Computed values

## Hf2SrBaO6 (P4/mmm)
PBE+D3(BJ)-ATM results
conduction-band effective mass: 0.48 m₀

## ordered In0.5Sc0.5N (P3m1), +2% biaxial strain in (0001), no Poisson relaxation
DFT-PBE results
conduction-band effective mass: 0.19 m₀

## ordered Mg0.5Zn0.5O (P3m1)
DFT-PBE results
conduction-band effective mass: 0.26 m₀

## CuGaBr4 (C2/m)
SCAN results
remark: doubtful
conduction-band effective mass: 1.10 m₀

## Al2AsSb (R3m)
revTPSS results
remark: doubtful
conduction-band effective mass: 0.30 m₀

## ZnB2I8 (P-3m1)
DFT (LDA) results
conduction-band effective mass: 0.63 m₀

## lanarkite (Pb2SO5)
DFT-PBE results
conduction-band effective mass: 0.57 m₀

## GaInSc2O6 (P-3m1)
rSCAN results
conduction-band effective mass: 0.32 m₀

## ordered WS0.75Se1.25 (P3m1), +2.25% uniaxial strain parallel to [0001]
GFN1-xTB (tight binding) results
conduction-band effective mass: 0.79 m₀

## GeSi2 (Cm), +1.6% uniaxial strain along [010]
DFT-PBE results
remark: doubtful: the gap is so narrow that the bands may be inverted
conduction-band effective mass: 0.25 m₀

## Ge3Si3N8 (Cc), +2.4% biaxial strain in the (001) plane
DFT (LDA) results
conduction-band effective mass: 0.39 m₀

## ordered Cd0.5Hg0.5Br2 (P-4m2)
PBE+D3 results
conduction-band effective mass: 0.31 m₀

## Ti2BiNaO6 (P4mm)
PBE+U results
remark: doubtful
conduction-band effective mass: 1.02 m₀

## InGaAl2O6 (R3)
DFT-PBE results
conduction-band effective mass: 0.28 m₀

## Al2ZnO4 spinel, biaxially strained by +1.5% in the (001) plane
revPBE results
conduction-band effective mass: 0.33 m₀

## ordered Sn0.2Si0.8C (R3m), +1% biaxial strain in (0001), no Poisson relaxation
GFN1-xTB (tight binding) results
conduction-band effective mass: 0.66 m₀

## cubic AlLaO3
DFT-PBE results
conduction-band effective mass: 0.58 m₀

## AlCuCl4 (P-42c), [001], [110] shear strain component = +4.5%
PBEsol+D3(BJ) results
conduction-band effective mass: 0.40 m₀

## VTaK2O6 (P4/mmm)
DFT-r2SCAN results
remark: doubtful: the gap is so narrow that the bands may be inverted
conduction-band effective mass: 0.37 m₀

## Yb2SO (P4/mmm)
DFT-PBEsol results
conduction-band effective mass: 0.31 m₀

## ordered Mg0.25Zn0.75O (P3m1), biaxially strained by -1% in the (0001) plane
DFT (LDA) results
conduction-band effective mass: 0.20 m₀

## Ta2O5 (Pmm2), +2% biaxial strain in (001), no Poisson relaxation
DFT-PBE results
conduction-band effective mass: 0.57 m₀

## B4 MgO
r2SCAN+D4 results
conduction-band effective mass: 0.37 m₀

## YLuO3 (R32)
DFT-PBE results
conduction-band effective mass: 0.43 m₀

## NiPS3 (C2/m), [100], [010] shear strain component = +4.5%
DFT (LDA) results
remark: doubtful: the gap is so narrow that the bands may be inverted
conduction-band effective mass: 1.11 m₀

## NbVLi2O6 (R3)
DFT (LDA) results
remark: doubtful
conduction-band effective mass: 2.21 m₀

## GeSnS2Se2, two-dimensional crystal, uniaxial ε = +2.4% along the shortest lattice translation
DFT-PBEsol results
conduction-band effective mass: 0.40 m₀

## SnTi2PbO6 (P4/mmm), 4.5 GPa
TPSS results
remark: doubtful
conduction-band effective mass: 0.65 m₀

## CdZnMg4O6 (Pm), +1% biaxial strain in (001), no Poisson relaxation
DFT-r2SCAN results
conduction-band effective mass: 0.31 m₀

## Mo2S2SeTe (P3m1), -1.2% biaxial strain in the (0001) plane
DFT (LDA) results
conduction-band effective mass: 0.61 m₀

## ZrAl2SrO6 (P4/mmm), 4 GPa
DFT-r2SCAN results
conduction-band effective mass: 0.64 m₀

## ordered Al0.5In1.5O3 (R-3), ordered R3 structure with 12% unlike-atom pairs
DFT (LDA) results
conduction-band effective mass: 0.22 m₀